Calculations on a Ga atom (neighbours O at 1.83, 1.86 and 1.86 Å; H at 1.61 Å; nearest metal Zn at 2.85 Å; 1.61 Å from the defect) at an O vacancy holding one H (charge -1; as H on metal; the missing O was bonded to 1 Ga and 2 Zn; nearest metals Ga at 1.8 Å, Zn at 2.0 Å, Zn at 2.7 Å, Ga at 3.0 Å and Ga at 3.3 Å) in a-InGaZnO4 (cooling rate 3 K/ps) with HSE06 ΔSCF on r2SCAN geometries (remark: not checked against measurements; a learned potential made the glass; metals trap two of the electrons, and in HSE06 such forms are almost never as stable as charge +1; includes a lasting rearrangement of the glass; without the cell's charged background, about 0.2 eV higher per unit of positive charge) yield a core-level Ga 2p binding-energy shift (relative to its element's mean in the defect-free film) of 0.18 eV.

With PBEsol ΔSCF on r2SCAN geometries, we obtain for the Sr_Ga defect in β-gallium oxide (charge -1, on the Ga site with 6 O at 1.94 to 2.07 Å, atom: Ga with 4 O at 1.78 to 1.86 Å, 3.4 Å from the defect) (remark: such values missed their lab check, which had only other elements) a core-level Ga 2p binding-energy shift (relative to the same site in the perfect crystal) of -0.48 eV and a core-level Ga 2p binding-energy shift (relative to the mean over Ga's sites in the perfect crystal) of -0.42 eV.

Calculations on the Cu_Ga defect in GaAs (gallium arsenide) (charge -2, atom: Ga with 4 As at 2.42 to 2.47 Å, 4.0 Å from the defect) with r2SCAN ΔSCF (remark: such values missed their lab check, which had only other elements; one k-point can split like atoms by about 0.3 eV) yield a core-level Ga 2p binding-energy shift (relative to the perfect crystal) of -0.57 eV, an initial-state part of the Ga 2p shift (relative to the perfect crystal) of -0.56 eV and a final-state (screening) part of the Ga 2p shift (relative to the perfect crystal) of -0.01 eV.

Calculations on the Va_Ga–Va_N center in GaN (gallium nitride) (charge 0, atom: Ga with 3 N at 1.86 to 1.88 Å, 2.3 Å from the defect) with PBEsol ΔSCF on r2SCAN geometries (remark: such values missed their lab check, which had only other elements; less sure, as charge may have moved towards the hole) yield a core-level Ga 2p binding-energy shift (relative to the perfect crystal) of 0.92 eV.

With r2SCAN ΔSCF, we obtain for a Ga atom (neighbours O at 1.82, 1.86, 1.91, 2.06 and 2.15 Å; nearest metal Zn at 2.66 Å) in a-In–Ga–Zn–O with cation ratio In:Ga:Zn = 2:1:3 (defect-free, quenched sample 2) (remark: not checked against measurements; a learned potential made the glass) a core-level Ga 2p binding-energy shift (relative to its element's mean in the defect-free film) of -0.11 eV.

Calculations on a Ga atom (with a share of the trapped electrons; neighbours O at 1.87, 1.87 and 1.96 Å; nearest metal Ga at 2.50 Å; 1.51 Å from the defect) at an O vacancy (charge 0; the missing O was bonded to 3 Ga; nearest metals Ga at 1.5 Å, Ga at 1.7 Å, Ga at 2.5 Å, In at 3.0 Å and Ga at 3.3 Å) in amorphous oxide of In and Ga in the atomic ratio 1:1 with HSE06 ΔSCF on r2SCAN geometries (remark: not checked against measurements; a learned potential made the glass) yield a core-level Ga 2p binding-energy shift (relative to its element's mean in the defect-free film) of -0.53 eV.

Calculations on a Ga atom (neighbours O at 1.86, 1.97, 1.99 and 1.99 Å; H at 1.62 Å; nearest metal Ga at 2.69 Å; 1.62 Å from the defect) at an O vacancy holding one H (charge -1; as H on metal; the missing O was bonded to 3 Ga; nearest metals Ga at 1.8 Å, Ga at 2.4 Å, Ga at 2.5 Å, Ga at 2.6 Å and Zn at 3.0 Å) in amorphous oxide of Ga and Zn in the atomic ratio 2:1 with LAK ΔSCF on r2SCAN geometries (remark: not checked against measurements; a learned potential made the glass; metals trap two of the electrons, and in HSE06 such forms are almost never as stable as charge +1; without the cell's charged background, about 0.2 eV higher per unit of positive charge) yield a core-level Ga 2p binding-energy shift (relative to its element's mean in the defect-free film) of -0.81 eV.

With r2SCAN ΔSCF, we obtain for a Ga atom (neighbours O at 1.87, 1.91, 1.93 and 2.31 Å; H at 1.56 Å; nearest metal Ga at 2.97 Å; 1.56 Å from the defect) at interstitial H (charge -1; as H on metal; nearest metals Ga at 1.6 Å, In at 2.5 Å, In at 2.7 Å, Ga at 3.2 Å and Ga at 3.3 Å) in a-In–Ga–Zn–O with cation ratio In:Ga:Zn = 3:2:1 (remark: not checked against measurements; a learned potential made the glass; usually not the lowest form at this charge; includes a lasting rearrangement of the glass; without the cell's charged background, about 0.2 eV higher per unit of positive charge) a core-level Ga 2p binding-energy shift (relative to its element's mean in the defect-free film) of -0.20 eV.

Calculations on the nearest metal to an H on metal at an O vacancy holding one H (charge +1) in amorphous In-Ga-Zn oxide (In:Ga:Zn = 2:1:1) with HSE06 ΔSCF on r2SCAN geometries (remark: not checked against measurements; a learned potential made the glass; without the cell's charged background, about 0.2 eV higher per unit of positive charge) yield a core-level Ga 2p binding-energy shift (relative to its element's mean in the defect-free film, mean over 7 sites where that is Ga) of 0.31 eV, a core-level Ga 2p binding-energy shift (relative to its element's mean in the defect-free film, lowest of 7 sites where that is Ga) of -0.05 eV and a core-level Ga 2p binding-energy shift (relative to its element's mean in the defect-free film, highest of 7 sites where that is Ga) of 0.63 eV.

Calculations on a Ga atom (with a share of the trapped electrons; neighbours O at 1.88, 1.93 and 1.97 Å; nearest metal Zn at 2.97 Å; 1.75 Å from the defect) at an O vacancy (charge 0; the missing O was bonded to 1 In, 1 Ga and 1 Zn; nearest metals Ga at 1.7 Å, In at 1.8 Å, Zn at 2.5 Å, Zn at 3.3 Å and Zn at 3.5 Å) in amorphous In-Ga-Zn oxide (In:Ga:Zn = 1:3:6) with r2SCAN ΔSCF (remark: not checked against measurements; a learned potential made the glass) yield a core-level Ga 2p binding-energy shift (relative to its element's mean in the defect-free film) of -0.41 eV.